Simulation summary

Crystal & Symmetry & System & Theory & Remark & Result \\
\hline
Na2SrPbCl6 & R3 & neutral Na-on-Sr antisite, 40-atom cell, from the pure elements & PBEsol & - & formation enthalpy 4.45 eV \\
B1 indium monoselenide & - & substitutional tungsten impurity at the indium site, substituted fraction x = 1/16 & MS1 & - & density of states within about 0.4 eV of the Fermi energy 0.372 states/eV per atom \\
SrHfPt(100) surface & #129 & d_slab = 11.7 Å & LDA & - & vacuum work function 2.51 eV \\
CaAl2SiO6 & Cc & Ni substituting for Al (6-fold site), 1 in 8 & HSE06 & - & substitution energy 5.74 eV \\
RbPb2Br5 & Fmmm & Ga substituting for Pb, 1 in 8 & r2SCAN & - & lattice constant a 12.06 Å; b-axis length 11.95 Å; unit-cell edge length c 14.82 Å; ⟨dNN⟩ (dopant site, 8-fold coordination) 3.308 Å; relative change in volume per atom 0.088 % \\
Fe3Ni & #225 & - & PBEsol & - & average volume per atom 11.1 Å³ per atom \\
ErVO4 & I41/a & (001) surface, 5.5 Å film & PBEsol & - & maximum local spin moment 2.853 μB \\
TaCo2Al & Fm-3m & Zr substituting for Ta, 1 in 8 & PBEsol & - & density of states within about 0.4 eV of the Fermi energy 0.538 states/eV per atom; spin polarization near EF 6.44 %; M_tot per cell 14.7 μB; maximum local spin moment 0.957 μB \\
Ti3SnC & #63 & neutral tin-on-carbon antisite defect, relative to the pure elements, supercell of 30 atoms & PBEsol & - & formation enthalpy 6.38 eV \\
Ba2SrMgO & #123 & neutral oxygen vacancy, supercell size: 30 atoms & PBEsol & - & density of states within about 0.4 eV of the Fermi energy 0.867 states/eV per atom \\
MoRh4Pt4 & #139 & neutral platinum vacancy, relative to the pure elements, supercell of 27 atoms & PBEsol & - & formation enthalpy 2.00 eV \\
Sb6S3Se2Te4 & #8 & freestanding sheet, 1-layer & HSEsol & doubtful & electron affinity 4.37 eV \\
Ba6Ni5O15 & #155 & - & SOGGA11 & - & maximum local spin moment 1.522 μB \\
Al5P2As3 & C2 & (100) surface, 8.8 Å film & HISS+SOC & - & valence band maximum below the vacuum level 5.46 eV \\
Fe13Co3 & #123 & neutral cobalt vacancy (site 1 of 3), Co-rich environment, 32 atoms per supercell & r2SCAN+rVV10 & doubtful: it includes the strain energy of another functional's geometry & formation enthalpy 3.06 eV \\
Ti3Pt2NiGe3 & #156 & - & N12-SX & - & computed smallest direct gap 1.774 eV \\